DFT results

With PET-OMAD-S (machine-learned potential), we obtain for Ta2O5 (Pmmn) (-0.75% uniaxial strain along [010]) (remark: doubtful) a ΔE vs. the undeformed cell of 0.634 meV/atom and a stress along the uniaxial loading direction (positive for tension) of -1.927 GPa.
With GGA-PBEsol, we obtain for NaCu3O2 (R-3m) (at 2.5 GPa) a theoretical band gap of 1.32 eV.
Calculations on MgZnBiI (No. 156) with LDA yield a V/N of 33.4 Å³/atom.
With MACE-MPA-0+D3(BJ) (machine-learned potential), we obtain for Cs2Zn3N2O (P6/mmm) a single-crystal elastic constant C11 of 48.12 GPa, a single-crystal elastic constant C12 of 69.37 GPa, a single-crystal elastic constant C13 of 0.65 GPa, a single-crystal elastic constant C33 of 44.69 GPa and a single-crystal elastic constant C44 of -6.09 GPa.